the GeF<sub>4</sub>⁺ + NH<sub>3</sub> + 2e⁻ channel in electron ionization of gas-phase GeF<sub>4</sub>(NH<sub>3</sub>) was studied in B2GP-PLYP-D3(BJ)//ωB97X-D3(BJ) (remark: not checked against measurements), where its thermochemical threshold energy at 0 K equals 15.63 eV.
The band of the symmetric C-H stretch of CH3 bonded to C (3 modes per cell) at the reacting site after the step Hf(NEtMe)4 → Hf(NEtMe)3* + NEtMe* on bare (0001) facet of β-phase Si<sub>3</sub>N<sub>4</sub> (in-plane cell area of 1.5 nm²) was studied in PBEsol (remark: the product may have lower forms), where its mean length of the stretching bonds equals 1.104 Å.
Within optB88-vdW//rev-vdW-DF2, SiH<sub>3</sub>SiH(ads) → SiH<sub>3</sub>(ads) + SiH(ads) on IrSi(011) with Si termination, axes b < a < c (remark: the same calculation in rev-vdW-DF2 missed its lab check) is found to have an activation barrier from the adsorbed reactant of 0.75 eV.
Off-center N on Si's site in W5Si3 (I4/mcm) (the 8h Si site) was studied in RPBE + defect scattering theory (remark: not checked against measurements; spin-orbit coupling would change it; another form has nearly the same energy), where its residual resistivity in the dilute limit (averaged over directions) equals 50.8 μΩ cm per at.%.
Within scalar-relativistic Hartree-Fock, the P–Ar pair (neutral atoms, isolated) (lowest electronic state found, relative to the separated-atom limit) (remark: not checked against measurements) is found to have an interaction energy (0.15 Å apart) of 9692.8 eV, an interaction energy (0.2 Å apart) of 5580.0 eV, an interaction energy (0.25 Å apart) of 3520.1 eV, an interaction energy (0.3 Å apart) of 2407.8 eV, an interaction energy (0.35 Å apart) of 1751.5 eV and an interaction energy (0.4 Å apart) of 1250.5 eV.
Within DD-PBE0, O interstitial in 2:3:1 (In:Ga:Zn) amorphous In-Ga-Zn oxide (at a site where it rests at charge 0 as a peroxide ion, with O bonded to Ga at 2.06 Å, Ga at 2.24 Å, In at 2.28 Å, and O bonded to In at 2.19 Å, In at 2.45 Å) (remark: a learned potential made the glass; not checked against measurements, and a related check on crystals missed; a single hole may be bound too weakly; one site in one model) is found to have a transition level below conduction band (0/-1) of 0.76 eV, a transition level below conduction band (-1/-2) of 1.45 eV, a transition level above valence band (0/-1) of 2.92 eV and a transition level above valence band (-1/-2) of 2.24 eV.
Cu on B's site in HfB2 (P6/mmm) was studied in RPBE on r2SCAN geometries (remark: not checked against measurements; may not be converged with the cell's size), where its solution energy (against bulk Cu and bulk B) equals 2.46 eV.
Within DD-r2SCAN, Ag at the Ga position (AgGa) in monoclinic Ga<sub>2</sub>O<sub>3</sub> (Ga site type: 6 × O at mean 2.00 Å, spin polarization 1 μB at q = +1 and 2 μB at q = 0) (remark: the host also self-traps holes; such values missed their lab check) is found to have a vertical emission energy if radiative (hole capture at charge 0) of 0.52 eV and a vertical photoionization energy (hole release from charge +1) of 2.57 eV.
The reaction triazole → C2H2N3* + H* (by N-H scission, opening one of the surface's Si-O bonds; triazole = 1,2,4-triazole) on methyl-terminated amorphous SiO<sub>2</sub> with residual OH (2.8 Si-CH<sub>3</sub> and 1.4 OH per nm²), a model of SiOCH (A = 1.45 nm² per cell) was studied in r2SCAN+rVV10 (remark: one patch of a glass that a learned potential made; the slab may have a lower form), where its length of the new H-O bond in the product equals 1.01 Å and its length of the new N-Si bond in the product equals 1.81 Å.
The reaction [C6H8]H* + RuO4 → [C6H8]ORuO2(OH)* at a full inhibitor layer of 1-hexyne (bound by BuCCH → C6H9* + ½ H2; 6.1 per nm²) on clean Cu(111) surface (A = 1.48 nm² per cell) was studied in r2SCAN+rVV10 (remark: not checked against measurements; an unconfirmed saddle; the adsorbed precursor is ionized, so this holds only at about one per cell), where its activation barrier (from the adsorbed state) equals 1.32 eV.
Within DD-PBE0 on HSE06 geometries, the Ti-O pair (Ti<sub>In</sub>–O<sub>i</sub>) in bixbyite In<sub>2</sub>O<sub>3</sub> (charge 0, spin 1/2, on the In site with 6 O at a mean 2.19 Å, about C1 symmetry, nucleus: In with 6 O at 2.12 to 2.20 Å, 3.76 Å from the atom with the most spin) (remark: this charge is never the stable one) is found to have a quadrupole coupling eQVzz/h of ¹¹⁵In of 125 MHz and a net spin on the atom (in its Voronoi cell) of 0.000 electrons.
Within RPBE, an adsorbed aluminum cluster of 3 atoms on the clean Ta-terminated θ-TaN(0001) surface (unreacted on the surface) (remark: the same calculation in r2SCAN+rVV10 missed its lab check) is found to have an energy of the heaped or upright form less the flat-lying form of 2.12 eV.